DFT results

Calculations on Ca₂TiSnO₆ (Pmm2) with optB86b-vdW (remark: doubtful) yield an electron effective mass of 1.80 m_e.
With r2SCAN, we obtain for tetragonal ZrOS (P4/nmm) (+2% uniaxial strain along [110]) an electron effective mass of 0.43 m_e.
With revTPSS, we obtain for scandium tantalate (Cmc2₁) an electron effective mass of 1.92 m_e.
Calculations on ordered GeS₀.₅Se₀.₅ (Pmn2₁) (under biaxial strain of +2.4% in the (010) plane) with LDA yield an electron effective mass of 0.24 m_e.
With LDA+U, we obtain for Li2PbTiO4 (I-4m2) (remark: doubtful) an electron effective mass of 0.89 m_e.
With LDA, we obtain for hexagonal WO3 (P6/mmm) (at 3 GPa) an electron effective mass of 0.24 m_e. Experiment gives WO3 (P21/c) at ambient pressure an electron mass of 0.9 m_e (298 K, approximate value).
Calculations on ordered AlSe₀.₇₅S₀.₂₅ (P3m1) with mBJ yield an electron effective mass of 0.69 m_e.
With r2SCAN, we obtain for Li2SiO3 (Cmc21) (-3.6% biaxial strain in the (001) plane, other dimensions held) an electron effective mass of 0.57 m_e.
With PBEsol, we obtain for silicon carbide (P3m1) (+3% uniaxial deformation along [0001], cell otherwise fixed) an electron effective mass of 0.35 m_e. Experiment gives unstrained SiC (α, P63mc) an electron mass of 0.6 m_e (averaged effective mass).
Calculations on ordered Zr₀.₅Ti₀.₅O₂ (P2₁) (+3% uniaxial deformation along [010], cell otherwise fixed) with LDA (remark: doubtful) yield an electron effective mass of 1.72 m_e.
Calculations on In2Al2PSbAs2 (C2) with PBE yield an electron effective mass of 0.05 m_e.
With PBE, we obtain for Sr₂BiAsO₆ (I4/m) (under biaxial strain of -3% in the (001) plane) an electron effective mass of 0.50 m_e.
Calculations on Cu₂PbGeS₄ (I4̄) with WC yield an electron effective mass of 0.45 m_e.
Calculations on GeSi₂N₄ (P2₁/m) (-1% axial strain in the [010] direction) with PBEsol yield an electron effective mass of 0.43 m_e.
With PBE+D2, we obtain for ordered MoS₁.₅Se₀.₅ (P3m1) (-2% axial strain in the [0001] direction) an electron effective mass of 0.56 m_e.
With PBEsol, we obtain for Ag₅PS₄Cl₂ (Amm2) (+2% axial strain in the [001] direction) an electron effective mass of 0.22 m_e.
With PBE+D3(BJ), we obtain for SnPtS4 (C2/m) an electron effective mass of 0.41 m_e.
Calculations on ordered Ge₀.₂₅Si₀.₇₅O₂ (C2) (biaxially strained by +1.6% in the (001) plane, cell otherwise fixed) with PBE+D3(BJ) yield an electron effective mass of 0.58 m_e.
Calculations on W3MoSe8 (Pmm2) with optB88-vdW (remark: doubtful) yield an electron effective mass of 0.77 m_e.
Calculations on a sheet of calcium hydride chloride with PBE+SOC yield an electron effective mass of 0.62 m_e.
With vdW-DF-cx, we obtain for K2NiF4-type C2S (under biaxial strain of +1% in the (110) plane) an electron effective mass of 0.63 m_e.
With WC, we obtain for Ge2ZrTiO6 (I4mm) an electron effective mass of 0.43 m_e.
Calculations on Li₂PdH₄ (I4/mmm) with LDA yield an electron effective mass of 0.33 m_e.
Calculations on Sc₃InAlN₅ (R3m) with r2SCAN yield an electron effective mass of 0.43 m_e.
Calculations on CdSc2O4 (I-4) (at 4 GPa) with PBE yield an electron effective mass of 0.58 m_e.
With PBE, we obtain for a sheet of ordered WS₁.₅Se₀.₅ (biaxially strained in plane by +1%) an electron effective mass of 0.32 m_e.
Calculations on a sheet of Sc₂Ge₂Se₅ (biaxially strained in plane by -1%) with PBE (remark: doubtful) yield an electron effective mass of 1.09 m_e.
With PBE+D3(BJ), we obtain for SnGeSi₂O₈ (C2) (+1.6% axial strain in the [100] direction) an electron effective mass of 0.56 m_e.
With WC, we obtain for cubic LAO (Pm3̄m) (-3% axial strain in the [110] direction) an electron effective mass of 0.53 m_e.
Calculations on ordered Cd₀.₇₅Zn₀.₂₅Se (Cm) with LDA yield an electron effective mass of 0.05 m_e.
Calculations on Lu2YSc3O9 (P3m1) with PBEsol yield an electron effective mass of 1.36 m_e.
With r2SCAN+rVV10, we obtain for GaBAsP (R3m) an electron effective mass of 0.31 m_e.